Computed values

We ran r²SCAN+rVV10 on antipolar orthorhombic (Pbca) ZrO$_{2}$ doped with 6.25 cat.% La, charge-compensated by oxygen vacancies on 1.56% of the O sites (clamped to the polar phase's (001) plane at -2% biaxial strain, in its own lowest orientation, one quasi-random Zr30La2O63 cell) (remark: not checked against measurements) and found that its shortest cell edge in the pseudocubic setting is 4.985 Å, its intermediate pseudocubic lattice parameter is 5.194 Å and its largest pseudocubic lattice parameter is 5.299 Å.

We ran HSE06 on tetragonal (P42/nmc) HfO$_{2}$ co-doped with 3.12 at.% Ca and 3.12 at.% Mo (cation basis) (stress-free, one quasi-random Hf30CaMoO64 cell) (remark: not checked against measurements; the tetragonal cell is distorted, and is tetragonal only on average) and found that its shortest cell edge in the pseudocubic setting is 5.078 Å, its intermediate pseudocubic lattice parameter is 5.080 Å and its largest pseudocubic lattice parameter is 5.205 Å.

When monoclinic (P21/c) Hf0.5Zr0.5O2 with Ba on 3.12% of the cation sites and Ta on 6.25% of the cation sites (stress-free, one quasi-random Zr15Hf14Ta2BaO64 cell) is calculated with r2SCAN (remark: not checked against measurements), the shortest cell edge in the pseudocubic setting is 5.149 Å, the intermediate pseudocubic lattice parameter is 5.220 Å and the largest pseudocubic lattice parameter is 5.314 Å.

When non-polar orthorhombic (Pbcn) HfO2 with Tm on 6.25% of the cation sites and compensating vacancies on 1.56% of the O sites (stress-free, one quasi-random Hf30Tm2O63 cell) is calculated with r²SCAN+rVV10 (remark: not checked against measurements), the shortest cell edge in the pseudocubic setting is 4.950 Å, the intermediate pseudocubic lattice parameter is 5.202 Å and the largest pseudocubic lattice parameter is 5.659 Å.

When monoclinic Hf$_{0.5}$Zr$_{0.5}$O$_{2}$, space group P21/c, doped with zinc (3.12% of cation sites) and containing 1.56% compensating oxygen vacancies (clamped to the polar phase's (111) plane at +2% biaxial strain, in its own lowest orientation, one quasi-random Zr16Hf15ZnO63 cell) is calculated with LDA (remark: not checked against measurements), the shortest cell edge in the pseudocubic setting is 4.912 Å, the intermediate pseudocubic lattice parameter is 5.056 Å and the largest pseudocubic lattice parameter is 5.277 Å.